Computed values

We ran HSE06 on a scandium–yttrium defect pair (Sc$_\text{Hf}$–Y$_\text{Hf}$) in HfZrO$_{4}$ (HZO) in Pc (polar orthorhombic phase, Hf and Zr in alternate (001) planes, charge -1, spin 1/2, about C1 symmetry, nucleus: O with 1 Hf at 2.08 Å, 1 Sc at 2.19 Å, 1 Zr at 2.22 Å and 1 O at 2.33 Å, 2.33 Å from the atom with the most spin) (remark: this charge is never the stable one) and found that its ¹⁷O isotropic hyperfine coupling constant is -56.6 MHz, its anisotropic ¹⁷O hyperfine coupling constant b (A∥ = a + 2b) is -64.7 MHz, its eQV_zz/h at the ¹⁷O nucleus is -6.01 MHz, its nuclear quadrupole coupling asymmetry η is 0.20, its Voronoi atomic spin population ρ is 0.404 electrons and its PAW-sphere s spin population of the atom is 0.010 electrons.

We ran optB86b-vdW on r2SCAN geometries on lithium in an interstitial position (Li$_\text{i}$) in trigonal Nb$_{2}$N (diniobium nitride) in P-31m (remark: not checked against measurements) and found that its Li defect formation energy (reference: elemental bulk Li) is 3.57 eV.

When hydrolysis of the Si–N bond in the silicon nitride cluster model SiF$_{3}$-NHSiH$_{3}$ by water in aqueous solution (2 further explicit waters, in pure water, associative path) is calculated with ωB97M-V/C-PCM//B3LYP-D4 (remark: this method missed its lab check), the reactant-complex free energy at 25 °C, referenced to the free reactants is 22.5 kJ mol⁻¹, the Gibbs free energy of the first transition state (Si-O bond formation) relative to the separated reactants at 25 °C is 24.5 kJ mol⁻¹, the free energy of intermediate 1 (adduct) at 25 °C with respect to the separated reactants is 10.9 kJ mol⁻¹, the ΔG(separated reactants → transition state 2) for forming the Si–O bond at 25 °C is 47.8 kJ mol⁻¹, the ΔG of the second intermediate vs. separated reactants (adduct, 25 °C) is 45.0 kJ mol⁻¹ and the ΔG‡ for Si-O cleavage with H transfer via TS3 measured from the separated reactants at 25 °C is 44.0 kJ mol⁻¹.

We ran TASK on V_O–Cl complex near the a-HfO$_{2}$/a-SiO$_{2}$ interface (5.5 Å into the amorphous HfO2 from interface 1) (remark: one site in one model; shallow levels aren't counted; includes a wider rearrangement of the stack; its depth differs with its charge) and found that its stable charge state at the a-HfO$_{2}$ VBM is 1 e and its q(E$_{F}$ = E$_{CBM}$), a-HfO$_{2}$ is -1 e.